C<sub>8</sub>H<sub>10</sub>Cl<sub>2</sub>N<sub>6</sub>Zn [C2/c]
functional: r2SCAN+rVV10 shifted to the HSE06 gap
long-wavelength limit of the optical refractive index n<sub>∞</sub>: 1.80
high-frequency relative permittivity: 3.25
refractive index at 589 nm: 1.88
Δn(λ → ∞): 0.216
Δn at 589 nm: 0.280
V<sub>d</sub>: 12